compound; space group; case; method; volume [Å³/atom]
intermetallic Ag5CuSn2; Pmm2; -; MACE-MPA-0 (machine-learned potential); 18.6
InBiSe2Te; R3m; -; vdW-DF-C09; 28.9
titanium palladium nickel silicide (Ti2PdNiSi4); Pm; +2.4% uniaxial strain along [001]; PET-OMat-S (machine-learned potential); 14.4
K2AuGaCl6; Fm-3m; -; PBEsol; 25.0